Calculated properties

Calculations on a substitutional Sb impurity at the Si site (4-fold site) in Ca2Rh4AlSi3 (C222, No. 21) (1-in-9 replacement) with r²SCAN yield a substitutional energy of 0.40 eV. Calculations on Mo6C2AsP (Amm2, No. 38) with PET-OMat-S (machine-learned potential) yield a ΔHf of -0.19 eV/atom. With SG4, we obtain for a neutral vacant Ca site in Ca4Mg (I4/m, No. 87) (supercell of 25 atoms) an electronic density of states near the Fermi level (within about 0.4 eV) of 1.157 states/eV per atom. Calculations on a substitutional Fe impurity at the Rh site in V6RhGa (Pm-3, No. 200) (1-in-4 replacement) with HSEsol yield an electronic density of states near the Fermi level (within about 0.4 eV) of 0.650 states/eV per atom.